GaN (dopant: Mg, doping density: 10^16.4/cm³, growth: 1000 °C at anion share 1); our DFT code (r²SCAN); Fermi level at 300 K 0.234 eV; acceptor level 0.218 eV
(Li, F)-codoped ZnO (10^15.3 and 10^17.8 cm⁻³, respectively) grown at 1000 °C with anion share 1 under a hydrogen partial pressure of 10^0 bar and post-annealed at 950 °C; VASP (PBEsol with hybrid band edges) (remark: hydrogen from H2 or its compound with the anion, whichever gives it the lower chemical potential); Fermi level at 300 K 2.95 eV; log10 of the solubility per cm³ 20.61; supersaturation 0.0767 eV
GeO2, doped with 10^16.3 cm⁻³ Ga, grown at 600 °C with anion share 1 and 10^−5 bar of hydrogen, annealed at 600 °C; HSE (33% exact exchange) defect energies in mass-action equations (remark: hydrogen from H2 or its compound with the anion, whichever gives it the lower chemical potential); Fermi level at 300 K 0.644 eV
gallium-doped GeO2 containing 25 mol% SnO2, with a dopant concentration of 10^15.8 cm⁻³, after growth in 10^0 bar of hydrogen at 1000 °C and anion share 0.9 followed by annealing at 1000 °C; HSE (33% exact exchange) defect energies in mass-action equations (remark: hydrogen from H2 or its compound with the anion, whichever gives it the lower chemical potential); Fermi level at 300 K 0.614 eV; log10 of the compensating charge per cm³ 12.38; supersaturation -1.17 eV